Computed values

When PbGeO2 [Cmc2_1] is calculated with PBE (remark: doubtful), the harmonic average of the effective mass of holes over crystal directions is 2.290 mₑ. When ordered InP0.5As0.5 [P3m1] (+2% isotropic strain within the (0001) plane) is calculated with GFN1-xTB (tight binding), the mean atomic volume is 28 Å³/atom. We ran r²SCAN on an atomically thin sheet of ordered PbS0.5Se0.5 (remark: doubtful) and found that its E_vac − E_VBM is 4.6 eV. When ordered AlP0.5Sb0.5 [R3m] is calculated with PBEsol, the ΔE_f is -0.3 eV atom⁻¹.